Calculated properties

At the LAK level, InGaBAlSb4 (Pm) shows a calculated Eg of 0.00 eV.
According to PET-OMat-S (machine-learned potential), Zr3Au6Fe2Co (C2/m) has a frequency of the lowest Γ-point optical mode (negative values denote imaginary frequencies) of 34.62 cm-1.
According to PET-OMAD-S (machine-learned potential), ScW4Zr (F-43m) has an aggregate compressional wave velocity VP of 4.733 km s⁻¹, a speed of sound (shear waves, polycrystal) of 2.369 km s⁻¹ and a θD from elastic constants of 301.4 K.
According to r²SCAN, As3Au2Ba3Pt (R32) (remark: without LO-TO splitting) has a top zone-centre optical mode of 200 cm-1.
At the MACE-MPA-0 (machine-learned potential) level, SSb2Sc3 (P-3m1) shows a GH of 40.64 GPa, a Young's modulus E in the Hill approximation of 101.5 GPa, a c11 of 109.3 GPa, a c12 of 33.86 GPa, a c13 of 52.70 GPa and a c33 of 112.7 GPa.
At the B1WC level, Ba2LaO6Ta (R-3) (-2.4% equibiaxial strain in (10-10)) shows a calculated Eg of 4.92 eV.
According to RPA@r²SCAN, HfN2Zn (I-42d) has a ΔHf of -0.98 eV per atom.
At the LDA level, HfS2 (R-3m) shows a frequency of the lowest Γ-point optical mode (negative values denote imaginary frequencies) of 153.3 cm-1.
At the GGA-PBEsol level, HfNi6Sn (P-6m2) shows a cell volume per atom of 12.4 Å³/atom.
At the HSE level, W6GeSi2 (P-62m) shows a cell volume per atom of 14.8 Å³/atom.
At the r²SCAN level, Ba2I2MgO2 (I4/mmm) shows an electron effective mass m* of 1.38 m_0.
At the HSE level, Cu2HgSe3SnTe (Cm) shows a cell volume per atom of 26.3 Å³/atom.
At the r²SCAN level, AlMgNi2 (P4/mmm) ([110] axis strained uniaxially by +0.75%) shows a cell length a of 2.896 Å, a lattice parameter c of 6.088 Å, a density ρ of 5.486 g/cm^3, an average nearest-neighbor distance of 2.502 Å, a shortest Mg nearest-neighbour distance of 2.647 Å and a first-shell Mg bond distance (max.) of 3.044 Å.
At the GGA-PBEsol level, AgCa2F6Li (R3) shows a B0 of 58 GPa.
At the MS2 level, CInLi (F-43m) (remark: doubtful: the gap is so narrow that the bands may be crossed or inverted) shows a calculated Eg of 0.06 eV.
At the r²SCAN+D3(BJ)-ATM level, Mo6RuAg (Pm-3) shows a calculated Eg of 0.00 eV.
According to GGA-PBEsol, CuNaO4Sc2 (R-3m) ((1+1) SL) has a cell volume per atom of 13.3 Å³/atom.
According to HISS, Cd6S3Se2Te (P3m1) has a cell volume per atom of 27.7 Å³/atom.
According to r²SCAN+D3(BJ), Ba2IO6Tl (R-3) (remark: without LO-TO splitting) has a top zone-centre optical mode of 656 cm-1.
At the GGA-PBEsol level, zinc-blende SiGe (F-43m) (+3.6% shear strain between [001] and [110]) shows an energy relative to the unstrained structure of 6.011 meV/atom and a shearing stress of 2.518 GPa.
According to rev-vdW-DF2, AgMgSr (P4/nmm) has a ΔHf of -0.26 eV per atom.
At the GGA-PBEsol level, Ga2Mn6Si3Sn (Cmmm) shows a B0 of 162 GPa.
At the LDA level, HfZrGe2O8 (I-4m2) (+1.5% biaxial strain in the (100) plane) shows a calculated minimum direct energy gap of 4.078 eV.
According to PET-MAD-S 1.6 (machine-learned potential), Nb2ScSi2 (P4/mbm) has a GH of 106.9 GPa, a Young's modulus E in the Hill approximation of 257.3 GPa, a c11 of 283.8 GPa, a c12 of 67.69 GPa, a c13 of 87.12 GPa and a c33 of 248.0 GPa.